Computed values

- (001) Ba3AuAg3 surface (C2/m, #12), 15.9 Å slab: rMS-RPBEl near-Fermi-level density of states (DOS, window half-width ≈ 0.2 eV) 0.578 states/eV per atom
- (11-20) InAl3P3Sb surface (R3m, #160), 6.1 Å slab: HSE06 hybrid DFT valence band maximum below the vacuum level 5.53 eV
- (100) LaTaGe surface (P4/nmm, #129), 10.1 Å slab: DFT (PBEsol) near-Fermi-level density of states (DOS, window half-width ≈ 0.2 eV) 1.038 states/eV per atom
- HfTiTe4 (P2/m, #10): SG4 near-Fermi-level density of states (DOS, window half-width ≈ 0.4 eV) 0.458 states/eV per atom
- In2Ga4Te5Se, Te-site As (AsTe) (site 3 of 5) in a sheet, substituted fraction x = 1/15: DFT (PBEsol) (remark: doubtful) total magnetization of the cell 0.497 μB, largest single-site spin moment (m_max) 0.055 μB
- Hg4Ag5 (I4/mmm): r2SCAN meta-GGA computed energy gap 0.00 eV
- L12 Pt3In (Pm-3m), (311) surface, 4.8 Å film: r2SCAN meta-GGA work function Φ 4.85 eV
- zirconium monophosphide (ZrP) (R3m, #160), P-site As (AsP) (site 2 of 2), substituted fraction x = 1/14: PET-OMAD-S (machine-learned potential) energy of substitution 0.73 eV
- SrMg6Ge2 (P4/mmm, #123): r2SCAN meta-GGA a 4.476 angstrom, c-axis length 10.36 angstrom
- Rh4Zn2SnSi (P4/mmm), Bi substituting for Sn, 1 in 4: DFT (PBEsol) near-Fermi-level density of states (DOS, window half-width ≈ 0.4 eV) 0.340 states/eV per atom
- (11-20) Zr2PbC MAX phase surface, 8.4 Å slab: PET-MAD-S 1.6 (machine-learned potential) surface energy per unit area 1.92 J/m2
- CsCaSbCl6 (P312), neutral O interstitial, 27-atom cell: DD-RSH-CAM computed largest gap near EF 5.869 eV, computed HOMO-LUMO energy gap ΔEHL 5.869 eV
- V3W3N4 (P4mm, #99): r2SCAN meta-GGA a 2.897 angstrom, c-axis length 12.38 angstrom, ρ_calc 12.15 g cm⁻³, mean nearest-neighbour (NN) spacing 2.075 angstrom, smallest interatomic separation 2.059 angstrom
- VCo2Si3 (R3m), (11-20) surface, 5.6 Å film: r2SCAN meta-GGA surface energy per unit area 2.29 J/m2
- potassium tetrachloroferrate(III) (KFeCl4) (P21/c, #14): DFT-LDA magnetization M 0.83 Bohr magnetons per atom
- (11-20) CdAl4As4Se surface (R3m, #160), 4.0 Å slab: r2SCAN meta-GGA surface energy per unit area 0.58 J/m2